1. the reaction SiClOCH3* → SiOCH3* + Cl* on Si-terminated ZrSi2(021) (axes c < a < b): r2SCAN+rVV10//rev-vdW-DF2 (remark: the same calculation in rev-vdW-DF2 missed its lab check) forward activation barrier from the adsorbed reactant 0.58 eV
2. a-InGaZnO (In:Ga:Zn = 1:1:2), Ga atom (bonded to 4 O; 3.43 Å from the defect) at an O vacancy with one H 4.8 Å away (charge -1; as H on metal; the missing O was bonded to 1 In and 2 Zn; the metals nearest to the vacant site are In at 1.4 Å, Zn at 2.0 Å, Zn at 2.5 Å, Zn at 3.1 Å and Zn at 3.3 Å): r2SCAN (remark: such values missed their lab check; a learned potential made the glass; metals trap two of the electrons, and in HSE06 such forms are almost never as stable as charge +1) C_Q (e²qQ/h) of ⁷¹Ga 11.0 MHz, electric field gradient asymmetry parameter 0.70
3. amorphous In-Ga-Zn oxide (In:Ga:Zn = 5:1:6), 6 Ga atoms, defect-free, quenched sample 6: HSE06 on r2SCAN geometries (remark: such values missed their lab check; a learned potential made the glass) ⁷¹Ga C_Q magnitude averaged over all sites 17.8 MHz, average absolute nuclear quadrupole coupling constant (C_Q) of ⁷¹Ga for the 5 sites with 4-fold oxygen coordination 17.9 MHz
4. interstitial H in non-crystalline In-Ta oxide of metal ratio In:Ta = 5:1: HSE06 (remark: a learned potential made the glass; not checked against measurements; leaves out levels buried in the valence band; some of its traps are shallow in r2SCAN, and may ionise in a larger cell) σ over sites of the occupied KS defect-level energy (q = -1, OH beside two trapped electrons) 0.24 eV
5. a-InGaZnO (In:Ga:Zn = 2:1:2), In atom (bonded to 5 O; 2.57 Å from the defect) at an O vacancy holding two H (charge +2; as one H on metal and a hydroxyl; the missing O was bonded to 3 In and 1 Zn; nearest metals Zn at 1.9 Å, In at 2.1 Å, In at 2.2 Å, Ga at 3.7 Å and In at 3.8 Å): HSE06 on r2SCAN geometries (remark: such values missed their lab check, which had only other elements; a learned potential made the glass) quadrupole coupling constant C_Q of ¹¹⁵In -205 MHz
6. hexagonal La2O3 [P-3m1], F on O's site next to Ge on La's site, charge -1, spin 1/2, on the O site with 4 La at a mean 2.39 Å, about C1 symmetry, nucleus: O with 1 Ge at 1.93 Å and 3 La at 2.37 to 2.56 Å, 1.93 Å from the atom with the most spin: DD-PBE0 on HSE06 geometries (remark: this charge is never the stable one) a_iso(¹⁷O) -7.80 MHz, A_dip(¹⁷O) (A∥ = A_iso + 2A_dip) -10.3 MHz, ¹⁷O NQCC -2.65 MHz, spin density integrated over the atom's Voronoi cell 0.074 electrons
7. second transition state in the aqueous cleavage of the Ti-N bond of Ti(OH)3-NHTi(OH)3 (a cluster model of the oxidised surface of a nitride of Ti) by Cl⁻, 3 further explicit waters, etchant at 1 mol/L, a path on which the metal first binds the new group; at this point: Ti-N breaks: B3LYP-D4/C-PCM d(Ti–N) for the bond to the leaving group 3.021 Å, imag. freq. (abs. value) 100 cm^-1
8. H-terminated Si(100)-(2×1) with one H per dimer atom, reaction Si-H* + ZrI4 → Si-ZrI3* + HI (ligand exchange on a hydrogen-ended surface), cell area 1.18 nm²: transition-state theory on r2SCAN+rVV10 (remark: not checked against measurements) log10 surface reaction rate constant (s⁻¹, from the adsorbed state, 300 °C) -1.5, log10 surface reaction rate constant (s⁻¹, from the adsorbed state, 400 °C) 0.6